Computed values

Compound & Space group & System & Method & Product of bulk resistivity and electron mean free path for current along a, with constant mean free path [×10⁻¹⁶ Ω m²] & Resistivity–mean free path product for transport along c, constant-λ approximation [×10⁻¹⁶ Ω m²] & ρλ product (constant mean free path, from the direction-averaged conductivity) [×10⁻¹⁶ Ω m²] \\
\hline
intermetallic La$_2$NiGa$_{10}$ & I4/mmm & r2SCAN-relaxed structure & r2SCAN & 22.7 & 62.9 & 28.8 \\